Simulation summary

Formula	Symmetry	System	Theory	Remark	Result
Cs2GeO2Se	P-1	-	r2SCAN+rVV10	-	net spin moment 0.00 Bohr magnetons per atom
RhTaO4	I4_1md	-	r2SCAN for the defects, against the other code's G0W0 band edges	-	p-type doping limit above the G0W0 VBM 0.29 eV; n-type Fermi-level limit below the G₀W₀ conduction band edge 1.04 eV
ZrAuIn	P-62m	-	r2SCAN+rVV10	-	mean atomic volume 20.1 Å³ per atom
ScAgSn(10-10) surface	P-62m	-	r2SCAN	-	surface energy σ 1.25 J m⁻²
BaCuSeF	P4/nmm	-	HSE06 with spin-orbit coupling where it matters, averaged at 300 K, over all directions	-	average effective mass of holes with the HSE06 hybrid functional 0.92 m0
In2TeSe2(100) surface	I4_1md	-	r2SCAN+rVV10	-	ionisation energy 5.39 eV
rock salt titanium(IV) carbide	-	dilute B solute	r2SCAN	-	solution energy of B on the C site 0.29 eV; enthalpy of solution of B substituting for C at the solubility limit 1.45 eV; B_C defect relaxation volume ΔV_rel 2.4 Å^3
Pr2VO4(AsO4)	I-4m2	-	HSE06	without spin-orbit coupling	smallest vertical energy difference, up to 5 eV, between the electron band and the next band near the conduction band edge in HSE06 0.38 eV
Pd3CuZn4	P4/mmm	-	r2SCAN	-	mass per unit volume 9.86 g/cc; decomposition energy ΔE_d (compound minus competing phases) 12 meV per atom; cohesion energy 3.22 eV/atom; DOS at E_F 0.26 per eV per atom
Pd4AlGe3	Cm	-	r2SCAN	-	mass per unit volume 8.55 g/cc; decomposition energy ΔE_d (compound minus competing phases) 149 meV per atom; cohesion energy 4.35 eV/atom; DOS at E_F 0.33 per eV per atom
OsGa3	P42/mnm	-	r2SCAN+rVV10	-	incompressibility 140 GPa
CuCd2AlS4(010) surface	Cm	-	r2SCAN	-	ionisation energy 5.12 eV
Ni16GeP5(11-1) surface	P-1	spin polarisation off	r2SCAN	-	surface energy σ 1.94 J m⁻²
Mg2Ag5Cd5	C2/m	-	r2SCAN	-	decomposition energy ΔE_d (compound minus competing phases) 15 meV per atom; DOS at E_F 0.23 per eV per atom
BaRh2B2(001) surface	I4/mmm	-	r2SCAN	-	H adsorption energy (r2SCAN) -0.90 eV; S adsorption energy (r2SCAN) -2.199 eV; difference in adsorption energies (H minus S) at the r²SCAN level 1.30 eV
Y4ScSi2B8	P4/mbm	-	r2SCAN	-	theoretical E_gap 0.00 eV